Task: estimate the r²SCAN result for ScPt6Cd [#123].
Answer: B_0 214 GPa

Task: estimate the r²SCAN result for Ti2RhAl5 [C2/m].
Answer: Rh-site bond length averaged over the 12 nearest neighbours 2.791 Å

Task: estimate the HSE result for BeHgCuS3 [#44].
Answer: near-Fermi-level density of states (DOS, window half-width ≈ 0.2 eV) 0.184 states/eV per atom

Q: What does r²SCAN+D4 give for dry ice (CO2)?
A: The m_e* is 0.70 mₑ.

Q: What does GGA-PBEsol give for ScSi2 [I41/amd]?
A: The calculated bandgap energy is 0.00 eV.

Q: What does PET-OMat-S (machine-learned potential) give for Sc5NiAg4 [#123]?
A: The Hill-averaged shear modulus G_H is 29.43 GPa, the modulus of elasticity (Hill average) is 79.03 GPa, the second-order elastic constant C11 is 108.2 GPa, the second-order elastic constant C12 is 69.53 GPa, the second-order elastic constant C13 is 72.63 GPa and the second-order elastic constant C33 is 107.0 GPa.

Q: What does rev-vdW-DF2 give for Lu2Se3 [R-3m]?
A: The threshold energy for strong absorption (10 per micrometer) is 2.447 eV, the reflectance at 589 nm is 29.85 %, the refractive index n (λ = 589 nm) is 3.407, the extinction coefficient k at 589 nm is 0.065, the refractive index n (λ = 193 nm) is 1.639 and the extinction coefficient k at 193 nm is 1.908.

Q: What does r²SCAN50 give for scheelite-type BaWO4 [I41/a] (started as C2/c) (remark: doubtful: a label or description may not fit the structure that was computed)?
A: The calculated lowest direct band-gap energy E_dir is 9.549 eV.

Task: estimate the GGA-PBEsol result for Sn2GeSe3 [#15].
Answer: mean atomic volume 24.7 Å³ per atom

Q: What does r²SCAN give for BeCu2GeSe4 [#121]?
A: The formation enthalpy is -0.43 eV/atom.

Task: estimate the r²SCAN result for In3GaAl6As6Sb4 [#5] (+2% uniaxial strain along [100]).
Answer: mean atomic volume 27.3 Å³ per atom

Q: What does r²SCAN+rVV10 give for YCr4Cu3O12 [#204] (remark: doubtful)?
A: The net magnetization is 0.30 μB per atom.

Task: estimate the SevenNet-l3i5 (machine-learned potential) result for Fe4Ni2GaPb [#115].
Answer: lowest optical phonon frequency at Γ (imaginary shown as negative) 66.53 cm^-1

Task: estimate the r²SCAN result for Al7N2P2As3 [#8] (on the lattice of Ga7N2P2As3).
Answer: harmonic average of the effective mass of holes over crystal directions 0.431 mₑ

Q: What does r²SCAN give for RhCu5 [#123]?
A: The calculated density is 9.735 g/cm3, the mean distance to the closest neighbouring atom is 2.529 Å, the lattice parameter a is 2.599 Å, the unit-cell parameter c is 10.62 Å and the smallest separation between any rhodium atom and another atom is 2.599 Å.

Q: What does SG4 give for CeNiAl [#189]?
A: The mean atomic volume is 17.8 Å³ per atom.